rev-vdW-DF2 run on β-Si₃N₄(0001) surface terminated with 6.0 NH₂ and 6.0 NH per nm², band of the symmetric N-H stretch of weakly hydrogen-bonded NH2 bonded to Si (2 modes per cell) at the reacting site before the step N-H* + SiMe3Cl → N-SiMe2Cl* + CH4, cell area 1.5 nm² finished: average length of the stretching bonds = 1.021 Å
ωB97X-D3(BJ) run on gaseous VO2F⁻, doublet, anion of: fluorodioxovanadium finished: Hirshfeld partial charge on vanadium = 0.38 e, Hirshfeld net atomic charge on each oxygen = -0.51 e, Hirshfeld partial charge on fluorine = -0.35 e, Hirshfeld spin density on V = 1.03, Hirshfeld spin population ρ_spin of each O = -0.02, Hirshfeld spin density on F = 0.01
PBEsol ΔSCF on r2SCAN+rVV10 geometries run on Si(100)-p(2×2) (clean, buckled dimers), O atom (bonded to C; 4.1 Å above the adsorbate-free surface's top heavy atom) of intact adsorbed Mo(CO)6, adsorbate coverage of 0.85 per nm² (remark: its lab check passed, but had no case like this; at best metastable, as a reacted form is lower; less sure, as electrons probably drifted into a level that the hole pulls down) finished: O 1s binding energy (referenced to the vacuum level of the adsorbate-free surface, calibrated to one measured line) = 538.83 eV
r2SCAN+rVV10 run on HfSiO₄ glass, one Kr atom, lowest-energy site in one cell, centered 2.77 Å from the nearest atom of the pristine glass, shortest contact Kr–O 2.85 Å (remark: not checked against measurements; a learned potential made the glass) finished: energy of solution from the gas phase (negative if energetically favourable) = 0.14 eV, ΔZPE of dissolution = 0.02 eV
PBEsol ΔSCF on r2SCAN geometries run on HfZrO4 (Pc), interstitial H next to interstitial O, polar orthorhombic phase, Hf and Zr in alternate (001) planes, charge +1, on the O site with 2 Zr at 2.04 to 2.16 Å and 1 Hf at 2.13 Å, atom: Zr with 8 O at 2.10 to 2.34 Å, 2.1 Å from the defect (remark: such values missed their lab check, which had only other elements) finished: Zr 3d core-level binding energy shift from the defect-free crystal = 0.14 eV
LAK on r2SCAN geometries run on amorphous InGaZnO₄ generated with a cooling rate of 3 K/ps, O atom (bonded to 2 In, 1 Ga and 1 Zn; 3.57 Å from the defect) at an O vacancy holding one H (charge -1; as H on metal; the missing O was bonded to 3 In; nearest metals In at 1.9 Å, In at 1.9 Å, In at 2.0 Å, Zn at 2.9 Å and Ga at 3.5 Å) (remark: such values missed their lab check; a learned potential made the glass; metals trap two of the electrons, and in HSE06 such forms are almost never as stable as charge +1; includes a lasting rearrangement of the glass) finished: ¹⁷O quadrupole coupling C_Q (eQV_zz/h) = -2.47 MHz
DD-r2SCAN run on Ge, Se_Ge, total magnetic moment 1 μB for q = +1 and 0 μB for q = 0 (remark: such values missed their lab check) finished: free-to-bound emission linewidth at 0 K (electron capture in charge state +1) = 0.03 eV, emission FWHM at 0 K for hole capture in charge state 0 = 0.03 eV
PBEsol (partly with r2SCAN force constants) + T-matrix and Boltzmann transport run on zinc-blende GeSi (F-43m), interstitial Na, ordered model, charge +1, no free-carrier scattering, 1e20 defects/cm³, 300 K, relaxation-time approximation (remark: the same calculation in r2SCAN missed its lab check on dopants that give free carriers; the real, disordered material conducts heat much less well) finished: phonon frequency at 50% cumulative lattice thermal conductivity = 1.6 THz, phonon MFP at 50% thermal conductivity accumulation = 1000 nm
r2SCAN run on GaN, Ga_N, most stable configuration of each charge state (remark: not checked against measurements) finished: relaxation volume ΔV_rel of the +1 charge state, Fermi energy at the valence band edge = 18.0 Å^3, relaxation volume for q = +1, EF at the CBM = 23.7 Å^3, sensitivity of the defect formation energy to biaxial tensile strain in the (001) plane, charge state +1, electron chemical potential at the VBM = -355 meV/%, formation energy strain slope, uniaxial tension ∥ [100], q = +1, EF − E_VBM = 0 = -120 meV/%
r2SCAN+rVV10 run on Sb-doped polar orthorhombic HfO₂ (Pca2₁) with Sb on 18.8% of cation sites and charge-compensating vacancies on 4.69% of O sites, 0 GPa, one Hf₂₆Sb₆O₆₁ quasirandom supercell, spatially uniform +P to −P switching, cross-plane oxygen motion through Pbcm finished: average volume per cation in the transition-state structure = 33.48 Å^3, calculated VBM–CBM gap (at the transition state) = 2.02 eV
r2SCAN+rVV10 run on Si₃₀B₈O₇₂ model of borosilicate glass with four B for every 15 Si, reaction B-O + NH3 → B-NH2 + H-O of one molecule with one B-O bond, after reaction at one typical site with bond length 1.36 Å, attacked B bound to 3 O, leaving O bound to 1 B and 1 Si with a bond angle of 143° (remark: the glass is a bond-switching model) finished: B···O separation of the attacked centre and the leaving atom = 2.55 Å, B–N distance (attacked atom to the molecule's N) = 1.42 Å, separation of the migrating hydrogen from the molecule-derived nitrogen = 1.93 Å, interatomic distance between the departing O and the migrating H = 0.98 Å
r2SCAN+rVV10//rev-vdW-DF2 run on *CCHCHCHCHO → *CCHCHCHCO + *H over Rh(211) (remark: the same calculation in rev-vdW-DF2 missed its lab check; the slab's lower magnetic state isn't used) finished: Ea from the adsorbed reactant = 0.58 eV
a collision-limit estimate on ωB97M(2)//PBE0-D3(BJ) run on the gas-phase reaction GeEt → Ge + Et (remark: not checked against measurements) finished: log10 k∞ (s⁻¹), upper bound, 200 °C = -9.4, log10 k∞ (s⁻¹), upper bound, 300 °C = -4.9, log10 k∞ (s⁻¹), upper bound, 400 °C = -1.8
HSE06 ΔSCF on r2SCAN+rVV10 geometries run on gaseous tetrakis(dimethylamido)molybdenum (Mo(NMe2)4), Mo atom (bonded to 4 N), free molecule (remark: its lab check passed, but lacked some of these elements; its calibration, in a metal, may not carry over; less sure for a transition metal in a compound) finished: molybdenum 3d5/2 ionisation energy referred to the vacuum level and calibrated against one measured line = 234.02 eV
r2SCAN run on InP:Si (F-43m, N_Si = 7.3×10²⁰ cm⁻³, 3.7% of P sites), ordered neutral dopants, r2SCAN+rVV10 lattice parameters of the pristine host, spin-orbit coupling neglected (remark: not checked against measurements) finished: free holes per dopant = 1
r2SCAN-D4//ωB97X-D3(BJ) run on fragmentation of an isolated Zr(NH₂)₃ molecule into Zr(NH₂)₂⁻ and NH₂ upon electron attachment (remark: not checked against measurements) finished: thermochemical threshold at 0 K = 4.00 eV
HSE06 on r2SCAN geometries run on amorphous mixed oxide of indium, gallium and zinc in the atomic proportions 1:3:2, Ga atom (bonded to 4 O; 3.65 Å from the defect) at an O vacancy holding one H (charge +1; as H on metal; the missing O was bonded to 1 In, 1 Ga and 2 Zn; nearest metals Ga at 1.8 Å, Zn at 1.9 Å, In at 2.4 Å, Zn at 2.6 Å and Ga at 3.6 Å) (remark: such values missed their lab check; a learned potential made the glass; the sign means little, as η is near 1) finished: nuclear quadrupole coupling constant C_Q of ⁷¹Ga = -16.4 MHz
PBEsol ΔSCF on r2SCAN geometries run on α-quartz SiO2 (P3221), C on O's site, charge +2, atom: O with 1 C at 1.28 Å and 1 Si at 1.79 Å, 1.2 Å from the defect (remark: such values missed their lab check; less sure, as charge may have moved towards the hole) finished: O 1s core-level binding energy shift from the defect-free crystal = 3.75 eV
a mean-field microkinetic model on RPBE//rev-vdW-DF2 (worse than guessing on published processes) run on IrCl(CO)₃/SiH₄/H₂ thermal ALD process for IrSi on Si-terminated IrSi(011) (b < a < c), doses: 10 Pa for 2 s then 100 Pa for 10 s then 100 Pa for 10 s, with 5 s purges (remark: this model missed its lab check; growth from the precursor alone may be false; the model has no sink for the precursor's carbon, so any that stays limits growth; some by-products' volatility is assumed; unlimited, CVD-like growth from an endless supply of gas, off the film's composition; the amount may depend on the film's assumed reach) finished: net GPC (Ir, 400 °C) = 40 atoms/nm², net GPC (Si, 400 °C) = 66 atoms/nm²
rev-vdW-DF2 run on CsCl-type RuSi(110) slab with Ru/Si termination and a SiH₃ adsorbate layer, surface cell area 0.97 nm² (remark: not checked against measurements; the surface itself rearranges) finished: integral formation energy per adsorbate at 7.2 nm⁻², SiH₄(g)/H₂(g) references = -0.81 eV, integral formation energy per adsorbate at 8.2 nm⁻², SiH₄(g)/H₂(g) references = -0.51 eV
PBEsol ΔSCF on r2SCAN+rVV10 geometries run on gaseous bis(acetylacetonato)nickel (Ni(acac)2), C atom (bonded to H and 2 C; one of 2 alike), free molecule (remark: its lab check passed, but lacked some of these elements) finished: carbon 1s ionisation energy referred to the vacuum level and calibrated against one measured line = 289.50 eV, ΔEB(C 1s) relative to C bound to 4 H in CH₄(g) = -1.34 eV
HSE06 run on adsorbed O atom on an isolated WSe₂ monolayer (2H polytype) with both in-plane lattice constants expanded by 2% (remark: the same atoms are lower as another defect; not checked against measurements) finished: binding energy of the free neutral atom to the sheet (positive if bound) = 2.10 eV
rev-vdW-DF2 with spin-orbit coupling run on α-In₂Se₃ vdW bilayer stacked AcBbA BcCaB with fourfold coordination in the two inner cation planes, vertical pressure Pz = 4 GPa, site labels in bottom-up order, uppercase anions (remark: not checked against measurements; a layer's own planes slip at some shifts, so it may keep its form only by symmetry) finished: valence-band maximum (VBM) at Γ vs. vacuum above the slab = -6.530 eV, layer 1 character of the valence-band maximum (bottom layer = 1) = 1 %, layer 2 character of the valence-band maximum (bottom layer = 1) = 99 %, Γ-valley conduction band edge Ec relative to the vacuum level on the upper side = -6.052 eV, layer 1 character of the conduction-band minimum (bottom layer = 1) = 44 %, layer 2 character of the conduction-band minimum (bottom layer = 1) = 56 %
HSE06 run on InAs, Au_In (remark: a charge may not be stable; this method missed its lab check) finished: most positive thermodynamically stable charge state = 0.00 e, lower limit of the stable charge states = -1 e
transition-state theory with Eckart tunneling on ωB97M-V//ωB97X-D3(BJ) run on gas-phase reaction MoOF4 + HOSiH2OSiH2OH → Mo(OSiH2OSiH2OH)(OH)F4, path: proton relay through the neighboring OH; second reactant: a molecular model of a pair of neighbouring silanols; surface modeled: silica (remark: not checked against measurements; the direct proton transfer may be lower) finished: base-10 logarithm of the high-pressure-limit probability of reaction per collision at 100 °C = -14.8, base-10 logarithm of the high-pressure-limit probability of reaction per collision at 200 °C = -13.2, base-10 logarithm of the high-pressure-limit probability of reaction per collision at 300 °C = -12.2, base-10 logarithm of the high-pressure-limit probability of reaction per collision at 400 °C = -11.4
optB88-vdW//rev-vdW-DF2 run on the reaction SiH2Br2* → SiH2Br* + Br* on Si-terminated tetragonal MoSi2(112) (remark: not checked against measurements) finished: reaction energy with each species adsorbed separately = -1.28 eV
r2SCAN-D4//ωB97X-D3(BJ) run on gaseous InH2(OH2), name: aquadihydridoindium (remark: not checked against measurements) finished: first vertical ionization energy = 7.06 eV, first adiabatic ionization energy = 5.88 eV, E(neutral) − E(anion) with both at the neutral equilibrium geometry = 0.43 eV, adiabatic electron affinity for forming the anion as weakly bound fragments = 1.46 eV, vertical electron detachment energy of the weakly bound anionic fragment complex = 2.15 eV
optB88-vdW//rev-vdW-DF2 run on fragmentation of adsorbed Al(C₂H₅)I into AlI and C₂H₅ adspecies on Al-terminated Al₃Ta(110) (remark: the same calculation in rev-vdW-DF2 missed its lab check; the saddle has no imaginary mode on a rigid slab) finished: Ea from the adsorbed reactant = 0.80 eV
r2SCAN-D4//rev-vdW-DF2 run on solid Zn(C7H10N2)(acac)2 (C7H10N2 has SMILES CN(C)c1ccncc1), molecular crystal, space group Fdd2, 2 formula units per primitive cell (remark: the same calculation in rev-vdW-DF2 missed its lab check on differences between like compounds) finished: sublimation energy at 0 K without ZPE = 187.7 kJ/mol, enthalpy of sublimation at 298 K, estimated as the static sublimation energy minus 2RT = 182.8 kJ/mol, ΔE_disp (D4 part of the static sublimation energy) = 94.9 kJ/mol
r2SCAN ΔSCF on r2SCAN+rVV10 geometries run on adsorbate-free Mo(110), surface Mo atom (bonded to 10 Mo, and to 2 C of the adsorbate; 0.1 Å above the adsorbate-free surface's top heavy atom) beside the adsorbed product of the step aniline → NHPh* + H* (aniline dissociates at a bond to H), adsorbate coverage of 0.89 per nm² (remark: its lab check passed, but had no case like this; the product may have lower forms) finished: Mo 3d5/2 core-electron binding energy (CEBE) from EF on a scale anchored to one measured line = 227.87 eV, Mo 3d5/2 CLS relative to the substrate component = -0.02 eV, initial-state contribution to the substrate-referenced molybdenum 3d5/2 binding-energy shift = 0.09 eV, final-state (screening) contribution to the Mo 3d5/2 binding energy shift from the substrate line = -0.11 eV
RPBE on r2SCAN+rVV10 geometries run on (001)-oriented polar orthorhombic Hf₀.₅Zr₀.₅O₂ (space group Pca2_1) between short-circuited (110)-oriented molybdenum electrodes, 8 cation planes thick, ordered alloy, bcc Mo strained to fit the film, abrupt single-domain model, polarization counted from cubic fluorite, with 1 O added for each outermost cation at its top interface (remark: not checked against measurements; such voltages were far off in lab checks, mostly with the wrong sign) finished: built-in voltage (ΦBn,top − ΦBn,bottom)/q at D = 0 = 0.25 V
PBE0-D3(BJ)//ωB97X-D3(BJ) run on the gas-phase reaction Hf(CH3O)3Cp + Si(NH2)4 → Hf(NHSi(NH2)3)(CH3O)3 + CpH, second reactant: a molecular model of an amino group; surface modeled: silicon nitride (remark: not checked against measurements; another of the model's groups binds in the highest saddle, which may lie too low) finished: ΔH‡ (298 K, singlet path, vs. separated reactants) = 43.1 kJ/mol